Computed values

1. platinum film strained to the in-plane lattice constant of bare cubic TaN(100): GGA-PBEsol (remark: the same calculation in r2SCAN+rVV10 missed its lab check on wetting; depends on the slab's thickness, as the crystal is unstable; includes a change of the substrate itself; a soft, vacancy-free slab, unlike the real crystal; the slab's layers can slide, which moves energies by 0.2 eV) formation energy per atom of monolayer 1 relative to the unstrained bulk metal (negative = wetting) 0.32 eV, per-atom energy of added monolayer 2 with the unstrained bulk metal as zero 0.73 eV, change in surface free energy from the first ML at 0 K, with the metal chemical potential set to the bulk metal 0.53 J m-2
2. missing O atom with F added, near the boundary of amorphous Al2O3 on amorphous InGaZn4O7, 0.7 Å into the a-Al2O3 from interface 1: r2SCAN meta-GGA (remark: one site in one model; includes a wider rearrangement of the stack; a lower structure may be missing; not checked against measurements) passivation energy with respect to molecular F2 for EF at midgap of amorphous InGaZn4O7 (exothermic < 0) -3.72 eV, ΔE_pass for HF → passivated defect + 1/2 H2, EF at midgap of a-InGaZn4O7 (negative = exothermic) -0.90 eV
3. CH3C(CH)CH3(a) → CH3C(C)CH3(a) + H(a) on the Mo(110) facet: RPBE//rev-vdW-DF2 (remark: not checked against measurements) ΔEr (each adsorbed species calculated separately) -0.51 eV
4. diamond (C), O_C defect, charge -1, spin 1/2, about Cs symmetry, nucleus: C with 4 C at 1.49 to 1.55 Å, 1.49 Å from the atom with the most spin: DD-PBE0 on HSE06 geometries isotropic HFCC for ¹³C -16.9 MHz, axial component b of the carbon-13 hyperfine tensor (A∥ = a + 2b) 1.03 MHz, net spin within the atom's Voronoi cell -0.004 electrons